Crystal & Space group & System & Method & Remark & Result & lab value \\
\hline
cadmium selenide & R$\bar{3}$m & - & rev-vdW-DF2 & - & effective mass of electrons 0.11 mₑ & CdSe (P63mc): electron mass = 0.13 m_e (mean value) \\
Cu2HgSnSe4 & I-4 & - & HSE06 & - & effective mass of electrons 0.05 mₑ & - \\
CaNi$_{4}$Sb$_{2}$ (calcium nickel antimonide) & R$\bar{3}$m & - & PBEsol & - & length of lattice vector a 4.111 angstrom; unit cell dimension c 23.87 angstrom; mass density 7.393 g/cm³; average nearest-neighbor distance ⟨d$_{NN}$⟩ 2.547 angstrom & - \\
Ru-Co-Al compound RuCo$_{4}$Al$_{5}$ & P4/mmm & - & PET-OMat-S (machine-learned potential) & - & compression modulus 178 GPa & - \\
Sc-Li compound Sc$_{3}$Li$_{4}$ & I4/mmm & - & PBEsol & - & min. optical phonon freq. at Γ (imag. as negative) 69.21 cm⁻¹ & - \\
C14H16Ag2N6O8 & P-1 & at 2 GPa & HSE06+D3(BJ) & without LO-TO splitting & maximum zone-center phonon frequency (no LO-TO splitting) 3270 cm⁻¹ & - \\
PbHfS$_{3}$ (lead hafnium sulfide) & R3c & biaxial ε$_{∥}$ = -1.6%, (0001) plane & PET-OMat-S (machine-learned potential) & - & strain energy 4.747 meV/atom; average of the two in-plane principal stresses (tension taken as positive) -1.962 GPa & - \\
C$_{18}$H$_{16}$N$_{2}$O$_{4}$ & P$\bar{1}$ & at p = 1.5 GPa & r²SCAN+D3(BJ) & without LO-TO splitting & maximum zone-center phonon frequency (no LO-TO splitting) 3224 cm⁻¹ & - \\